Computed values

Q: What does r2SCAN+SOC give for the (100) surface of SnSrS2F in P4/nmm (7.8 Å thick layer)?
A: The surface energy γ is 0.43 J m⁻².